DFT results

Crystal  Symmetry  System  experiment  Method  Remark  Surface energy [J m-2]
Li2Ga(010) surface  No. 63  film 18.7 angstroms in thickness  -  PET-OMAD-S (machine-learned potential)  -  1.21
anti-CdCl2-type Cs2O  R-3m  (11-20) surface, 14.4 Å film  -  SevenNet-0+D3(BJ) (machine-learned potential)  -  0.31
LiI  Fm-3m  (110) surface, 6.3 Å film  -  PET-MAD-S 1.6+D3(BJ) (machine-learned potential)  -  0.36
omega-phase Ti(0001) surface  -  film 4.7 angstroms in thickness  Ti (phase not stated): mean surface energy 1.7 J/m² (high temperature, printed temperature unit doubtful)  MACE-MPA-0 (machine-learned potential)  -  2.33
NiCuAl2(110) surface  No. 123  film 4.1 angstroms in thickness  -  DFT (PBEsol)  doubtful: it includes the strain energy of another functional's geometry  1.76
rock-salt CsCl  Fm-3m  (110) surface, 9.8 Å film  -  PBEsol+D3(BJ)  doubtful: it includes the strain energy of another functional's geometry  0.34
TiVW2N2(100) surface  No. 44  film 8.4 angstroms in thickness  -  DFT (PBE)  -  1.91
zinc blende BP(110) surface  No. 216  film 6.4 angstroms in thickness  -  DFT (PBEsol)  doubtful: it includes the strain energy of another functional's geometry  2.15
PbSnSSe(11-20) surface  No. 160  film 6.3 angstroms in thickness  -  MACE-MPA-0 (machine-learned potential)  -  0.34
Ni2GaSb  Pmn21  (100) surface, 7.3 Å film  -  DFT (PBEsol)  -  1.36
Na5LiC6(010) surface  No. 44  film 6.1 angstroms in thickness  -  r2SCAN+D3(BJ)-ATM  -  0.54
orthorhombic perovskite CaTiO3(001) surface  -  film 8.0 angstroms in thickness  -  r2SCAN meta-GGA  doubtful: it includes the strain energy of another functional's geometry  1.21
MoCo2B4(001) surface  No. 71  film 18.6 angstroms in thickness  -  DFT (PBE)  -  2.33
Cu3Se2  P-421m  (100) surface, 12.8 Å film  -  r2SCAN meta-GGA  doubtful: it includes the strain energy of another functional's geometry  1.06
orthorhombic Ca2Sn(001) surface  -  film 19.2 angstroms in thickness  -  DFT (PBE)  -  0.95
nadorite (PbSbO2Cl)  -  (100) surface plane, film 5.7 angstroms in thickness  -  DFT (PBE)  -  0.37
WP(11-20) surface  No. 187  film 6.4 angstroms in thickness  -  DFT (PBE)  doubtful: it includes the strain energy of another functional's geometry  2.38
CoNiSi2  Pmc21  (010) surface, 17.5 Å film  -  PET-OMat-S (machine-learned potential)  -  2.90
Ti3Pb(0001) surface  No. 194  film 4.7 angstroms in thickness  -  DFT (PBE)  doubtful: it includes the strain energy of another functional's geometry  1.24
CoTe(11-20) surface  No. 194  film 7.9 angstroms in thickness  -  DFT (PBEsol)  doubtful: it includes the strain energy of another functional's geometry  0.74
AuSb2  Pa-3  (001) surface, 10.0 Å film  -  DFT (PBEsol)  -  0.45
tetrataenite (FeNi)  -  (110) surface plane, film 8.7 angstroms in thickness  -  DFT (PBE)  doubtful: it includes the strain energy of another functional's geometry  2.37
Nb2V2CN3(010) surface  No. 8  film 6.1 angstroms in thickness  -  revPBE  doubtful: it includes the strain energy of another functional's geometry  2.17
NbRu2Al(110) surface  No. 123  film 6.6 angstroms in thickness  -  DFT (PBE)  -  2.28
GaAl2N3(11-20) surface  No. 164  film 5.8 angstroms in thickness  -  DFT (PBEsol)  -  2.71
Al4AsSb3  R3m  (11-20) surface, 10.7 Å film  -  PBE+D3(BJ)  doubtful: it includes the strain energy of another functional's geometry  0.74
HfP(001) surface  No. 225  film 15.7 angstroms in thickness  -  DFT (PBEsol)  doubtful: it includes the strain energy of another functional's geometry  0.94
GeTiO4(100) surface  No. 65  film 12.8 angstroms in thickness  -  rigid-ion Morse (force field)  -  1.84
TaNb3V2C6  C2/m  (100) surface, 13.8 Å film  -  SevenNet-0 (machine-learned potential)  -  2.64
ScTaO4(100) surface  No. 65  film 10.0 angstroms in thickness  -  DFT (PBE)  doubtful: it includes the strain energy of another functional's geometry  2.11
LiH(110) surface  No. 225  film 18.3 angstroms in thickness  -  PBE+D3  doubtful: it includes the strain energy of another functional's geometry  1.01
Li2CaGeO4(100) surface  No. 121  film 12.8 angstroms in thickness  -  MACE-MPA-0 (machine-learned potential)  -  0.99